1. NaAg2AsO4 (I-42m): DFT (r2SCAN) mean atomic volume 15 Å³ per atom
2. Mg1 P1 Sr3 (No. 221), neutral vacant Mg site, 40-atom cell, from the pure elements: DFT (r2SCAN) (remark: doubtful) E_form 0.3 eV
3. Al1 Ga1 La1 Pd1 (11-20) (No. 160), 6.4 Å film: DFT (r2SCAN) average nearest-neighbour interatomic distance 2.663 Å, slab thickness between the outermost nuclei 4.340 Å, minimum distance between any two atoms 2.450 Å
4. Nb1 O8 Ti1 W2 (No. 25), Pd-for-W substitution (site 2 of 2), 1 in 4: DFT (r2SCAN) (remark: doubtful: the average over energy may be far from the value at the Fermi level itself, and can even change the other way) mean density of states in a window of roughly ±0.4 eV centred on EF 0.378 states/eV per atom
5. Co3 Fe4 Ni2 Pt1 (No. 38): MACE-MPA-0 (machine-learned potential) lowest optical phonon frequency at Γ (imaginary shown as negative) 96.93 cm^-1
6. Al4 Cr3 Mn4 Mo4 W1 (No. 215): DFT (PBEsol) highest zone-center phonon frequency of the computed cell 374.8 cm^-1, VRH Poisson's ratio 0.310, longitudinal wave speed cL in a polycrystal 6.456 km/s, shear sound speed (polycrystalline) 3.385 km/s, Debye temperature from elastic wave velocities 477.9 K
7. Pt13Ni3 (Amm2), neutral Pt vacancy (site 6 of 7), 32-atom cell: DFT (PBEsol) average nearest-neighbor outward relaxation at the defect site -0.056 Å, maximum host-atom displacement Δr_max 0.097 Å
8. Mo6 Ta1 (No. 166): MACE-MPA-0 (machine-learned potential) E_form -0.1 eV per atom
9. Al3 Ta4 (No. 191), W-for-Ta substitution (8-fold site), 1 in 16: optB86b-vdW mean density of states in a window of roughly ±0.4 eV centred on EF 0.758 states/eV per atom
10. BaSi2 (C2/m), (010) surface, 10.4 Å film: hybrid DFT (HSE06) calculated Eg 0.0 eV; vs lab value: bulk BaSi2 (Pnma): band gap 1.3 eV
11. Ge4 Sn1 (No. 8), neutral vacant Ge site (site 3 of 8), 30-atom cell, Ge-rich: r²SCAN+rVV10 (remark: doubtful: it includes the strain energy of another functional's geometry) E_form 2.1 eV
12. Ag2 Ca3 Ge4 (010) (No. 12), 6.5 Å film: DFT (PBEsol) average nearest-neighbour interatomic distance 2.663 Å, slab thickness between the outermost nuclei 4.659 Å, minimum distance between any two atoms 2.447 Å
13. Hf2 Ni4 Sb4 Zr1 (No. 121), neutral Sb on the Hf site, 33-atom cell, from the pure elements: DFT (r2SCAN) E_form 3.4 eV
14. Cd2STe (I-42d): DFT (r2SCAN) calculated largest gap near EF 1.181 eV, calculated energy separation between the highest filled and lowest empty states 1.181 eV
15. Pd3 Pt1 Se8 (No. 12), atomically thin sheet, 1 layer: rVV10 E_vac − E_CBM 5.0 eV
16. Pt2 Se5 Te1 Zr1 (No. 8), atomically thin sheet, 3 layers: r²SCAN+D3(BJ) reciprocal of the direction-averaged inverse hole effective mass 3.660 m_0
17. orthorhombic lanthanum yttrium oxide, Pb-for-Y substitution, 1 in 8: hybrid DFT (HSE06) calculated largest gap near EF 2.483 eV, calculated energy separation between the highest filled and lowest empty states 0.674 eV, total spin magnetic moment of the cell 0.999 μB, maximum spin magnetic moment on a single atom 0.292 μB
18. Cd1 Cu4 Yb1 (No. 216), neutral vacant Cd site, 24-atom cell: DFT (r2SCAN) (remark: doubtful) mean density of states in a window of roughly ±0.4 eV centred on EF 2.118 states/eV per atom
19. Y2OsNiSi3Ge (Pm): HSEsol mean density of states in a window of roughly ±0.4 eV centred on EF 0.358 states/eV per atom
20. Bi2 Br1 I1 O2, atomically thin sheet: hybrid DFT (HSE06) (remark: doubtful) valence band maximum below the vacuum level 7.1 eV
21. Ag1 Au1 Mg2 (No. 225): hybrid DFT (HSE06) mean density of states in a window of roughly ±0.2 eV centred on EF 0.239 states/eV per atom, average band velocity magnitude at EF 14.43 10⁵ m/s
22. Ca1 Si3 Zn4 (No. 123), neutral vacant Ca site, 32-atom cell: hybrid DFT (HSE06) mean density of states in a window of roughly ±0.4 eV centred on EF 0.183 states/eV per atom
23. Ga1 Sb1 Ta6 (No. 200), neutral Sb on the Ta site, 32-atom cell, from the pure elements: DFT (PBEsol) E_form 0.7 eV
24. fluorite-type platinum dialuminide (No. 225), Si-for-Pt substitution, 1 in 8: hybrid DFT (HSE06) mean density of states in a window of roughly ±0.4 eV centred on EF 0.284 states/eV per atom